Computed values

Crystal & Theory & Remark & Vacancy-mediated migration barrier of substitutional Cl on Cu sites, as an Cl–vacancy pair [eV] \\
\hline
Cl diffusion in the Cu bulk & r²SCAN & this method missed its lab check & 1.16 \\